First-principles data

formula  space group  case  method  remark  result
4H-SiC  -  Co_{Si}, lowest formation energy configuration for each q  HSE06  the spin is unsure; not checked against measurements  Fermi level above EV at which the stable charge state changes between 0 and -1, for a hydrostatic volume change of -1.5% 1.339 eV; Fermi level above EV at which the stable charge state changes between 0 and -1, for a hydrostatic volume change of +1.5% 1.241 eV; (0/-1) charge transition level above the VBM at -2% biaxial strain in the (001) plane 1.490 eV; (0/-1) charge transition level above the VBM at +2% biaxial strain in the (001) plane 0.956 eV; defect level E(0/-1) − Ev in the most stable orientation, uniaxially stressed along [100] to -1% strain 1.263 eV; defect level E(0/-1) − Ev in the most stable orientation, uniaxially stressed along [100] to +1% strain 1.195 eV
HBr on Si(111) terminated by one Cl atom per surface Si atom  -  molecular adsorption, coverage 0.87 nm⁻²  rev-vdW-DF2//r²SCAN+rVV10  not checked against measurements  binding energy to the surface (negative if bound) -0.14 eV
the reaction MoCl2* + H* → MoCl* + HCl* on Si-terminated Mo5Si3(110)  -  -  rev-vdW-DF2  this method missed its lab check; only an estimate, as no saddle converged  transition-state energy relative to the separately adsorbed reactants 2.20 eV
the coincidence interface of Ir(111) with Al-terminated α-Al2O3(0001)  -  matched at 3:1 surface cells, rotated by 30°, Al2O3 strained by -1.1% and -1.1%  r²SCAN+rVV10  the same calculation in r2SCAN missed its lab check; an idealized interface  work of adhesion, Wad 1.76 J/m2
rearranged form of amorphous HfO2 with F, after adsorbing 6.7 HF per nm²  -  removal of one surface atom as HfF4(g), 1.20 nm² cell  r²SCAN+rVV10  not checked against measurements; a rebuilt layer, which a real surface needn't reach; an upper bound; one patch of a glass that a learned potential made  lowest removal energy found among the sites, with any ligands supplied by the surface 3.28 eV
amorphous InGaZnO4  -  O atom (bonded to 2 In and 2 Zn; 2.74 Å from the defect) at an O vacancy (charge 0; the missing O was bonded to 1 In and 2 Ga; nearest metals Ga at 1.6 Å, Ga at 1.8 Å, In at 2.3 Å, Zn at 2.9 Å and Zn at 3.0 Å)  r2SCAN  such values missed their lab check; a learned potential made the glass  C_Q (e²qQ/h) of ¹⁷O -2.69 MHz; η (EFG) 0.23
complex of one oxygen vacancy and 2 fluorine atoms near the a-SiO₂/a-InGaZnO₄ interface  -  1.3 Å from interface 1 on the amorphous InGaZnO₄ side  r2SCAN  one site in one model; a lower structure may be missing; not checked against measurements  Eb relative to 2 free F atoms (positive if bound), EF at the VBM of a-InGaZnO₄ 6.01 eV; energy released on binding 2 free F atoms, for EF at mid-gap of amorphous InGaZnO₄ 7.52 eV; binding energy of 2 F relative to free atoms (positive = bound), with the Fermi level at the conduction band minimum of amorphous InGaZnO₄ 9.03 eV
pristine Cu(111)  -  one impact of a neutral 25 eV H atom, perpendicular impact on a slab at 0 K, lateral offsets of 0.71 and 1.90 Å from two uppermost Cu atoms, depth positive below the highest host atom and negative above  r²SCAN molecular dynamics  one trajectory, not a mean; leaves out the loss to the electrons, which may be larger  distance from the projectile to the nearest atom at 26.6 fs 2.48 angstrom
amorphous In-Ga-Zn oxide (In:Ga:Zn = 3:1:2)  -  Zn atom (neighbours O at 1.93, 1.95 and 2.04 Å; H at 1.63 Å; nearest metal Zn at 2.88 Å; 1.63 Å from the defect) at an O vacancy holding one H (charge -1; as H on metal; the missing O was bonded to 2 In, 1 Ga and 1 Zn; nearest metals Zn at 1.9 Å, Ga at 2.0 Å, In at 2.1 Å, In at 2.4 Å and Ga at 3.4 Å)  HSE06 ΔSCF on r²SCAN geometries  not checked against measurements; a learned potential made the glass; it may ionize in a larger cell; metals trap two of the electrons, and in HSE06 such forms are almost never as stable as charge +1; without the cell's charged background, about 0.2 eV higher per unit of positive charge  ΔBE(Zn 2p) relative to the Zn mean in the defect-free film 0.49 eV
hydroxylated α-Al₂O₃(0001) (15.3 bridging OH/nm²)  -  band of the antisymmetric Mo-F stretch of F bonded to Mo (mixed with the Mo-O stretch of OH bonded to Mo; bend of OH bonded to two Al; the higher in wavenumber of 2 such; one mode per cell) at the reacting site after the step O-MoF5* + H2O → O-MoF4(OH)* + HF (earlier: MoF6 binds at O-H and loses F as HF), in-plane cell area of 1.4 nm²  rev-vdW-DF2  not checked against measurements; the product may have lower forms; less sure, as it couples to atoms that were held  IR intensity per cell from the dynamic dipole normal to the surface 4.3 km/mol
gas-phase dissociative ionization e⁻ + CuMe2 → CuMe⁺ + CH3 + 2 e⁻  -  -  r²SCAN-D4//ωB97X-D3(BJ)  not checked against measurements; the double hybrid and the other functionals disagree  thermochemical onset at 0 K 10.04 eV
cubic CoSi₂  Fm3̄m, cubic  random substitution of silicon by carbon, Si-site fraction 18%, overall site fraction 12.1/100  LDA on PBEsol geometries  the lattice partly rebuilt itself on relaxing; not fully relaxed  DOS at EF 0.30 states/(eV atom)